Simulation summary

- CsLi₂NaS₄Sn₂ (Cm): HSE06 computed band gap Eg 2.08 eV
- TaVCN (P63mc): HSE06 computed band gap Eg 0.00 eV
- Nb₃Ta (Cmcm), cell parameters taken from TaW₃: HSE06 computed band gap Eg 0.00 eV
- AlSb (P4₂/mnm): sX-LDA computed band gap Eg 1.05 eV; vs expt.: AlSb (F-43m): band gap = 1.6 eV (300 K)